Compound; System; Functional; Remark; Segregation energy from a substitutional site in bulk TaN (negative if bound) [eV]
Al substituting for Ta at the (10-12) twin boundary in WC-type TaN; substituting for Ta 1.8 Å from the boundary plane, one solute atom per 0.69 nm²; r2SCAN; not checked against measurements; -0.31